Computed values

- GaScSb2SeTe5 (Pm, monoclinic): r2SCAN meta-GGA (remark: doubtful: it includes the strain energy of another functional's geometry) alloy formation enthalpy from the Pm parent compounds GaSb3SeTe5 and GaSc3SeTe5 -1.945 meV atom⁻¹